Computed values

PBEsol run on Co5Ni (space group P4/mmm) finished: electronic density of states near the Fermi level (within about 0.2 eV) = 1.077 states/eV per atom, spin polarization near the Fermi level = -71.85 %, Voigt–Reuss–Hill shear modulus = 120.5 GPa, modulus of elasticity (Hill average) = 310.6 GPa, C11 = 445.2 GPa, C12 = 98.78 GPa
PBEsol run on HfZrCo2Zn (space group Imm2), [010] axis strained uniaxially by +1.5% finished: electronic density of states near the Fermi level (within about 0.2 eV) = 0.898 states/eV per atom, ΔE vs. the undeformed cell = 2.213 meV per atom, uniaxial stress (+ tensile, − compressive) = 2.905 GPa
MS0 run on Ti2ZnN MAX phase, [1-100] axis strained uniaxially by -2.4% finished: electronic density of states near the Fermi level (within about 0.2 eV) = 0.530 states/eV per atom
HSE03 run on TiSi2-type titanium digermanide, (001) biaxial strain, ε = -0.5% finished: electronic density of states near the Fermi level (within about 0.2 eV) = 0.301 states/eV per atom, ΔE vs. the undeformed cell = 0.500 meV per atom, average in-plane normal stress (+ tensile, − compressive) = -1.035 GPa
revTPSS run on ScZrRuCu (space group F-43m), in the unit cell of ScZrRuIr finished: electronic density of states near the Fermi level (within about 0.2 eV) = 0.659 states/eV per atom
HSEsol run on MgAg5 (space group P-62m) finished: electronic density of states near the Fermi level (within about 0.2 eV) = 0.246 states/eV per atom
SCAN run on Sn2GeSi (space group Pmm2), at 0.5 GPa finished: electronic density of states near the Fermi level (within about 0.2 eV) = 0.044 states/eV per atom
HSE06 run on Ni6SiAs (space group P4/mmm), on the lattice of Ni6SiSb (remark: doubtful: the average over energy may be far from the value at the Fermi level itself, and can even change the other way) finished: electronic density of states near the Fermi level (within about 0.2 eV) = 0.336 states/eV per atom
optB86b-vdW run on LaZr2Ni (space group P4/mmm) finished: electronic density of states near the Fermi level (within about 0.2 eV) = 1.302 states/eV per atom, avg. Fermi velocity vF = 2.515 10⁵ m/s
TPSS run on Hf2WAu (space group P4/mmm) finished: electronic density of states near the Fermi level (within about 0.2 eV) = 0.761 states/eV per atom, avg. Fermi velocity vF = 4.315 10⁵ m/s
PBEsol run on Mn2FeGa (space group F-43m) (remark: doubtful) finished: electronic density of states near the Fermi level (within about 0.2 eV) = 0.972 states/eV per atom, avg. Fermi velocity vF = 1.333 10⁵ m/s, spin polarization near the Fermi level = 88.63 %, largest local magnetic moment (spin contribution) = 2.530 μB
optPBE-vdW run on MgY3N (space group Pmmm) finished: electronic density of states near the Fermi level (within about 0.2 eV) = 0.779 states/eV per atom
HSE06 run on VNbC2 (space group P-6m2) finished: electronic density of states near the Fermi level (within about 0.2 eV) = 0.459 states/eV per atom, avg. Fermi velocity vF = 5.436 10⁵ m/s
optB88-vdW run on TaAg2Cu3 (space group P4mm) finished: electronic density of states near the Fermi level (within about 0.2 eV) = 0.500 states/eV per atom
LDA run on NbIrZn (space group Cmcm) finished: electronic density of states near the Fermi level (within about 0.2 eV) = 0.494 states/eV per atom
PBEsol run on Hf2GaSb3 (space group P-4m2), P = 6 GPa finished: electronic density of states near the Fermi level (within about 0.2 eV) = 0.340 states/eV per atom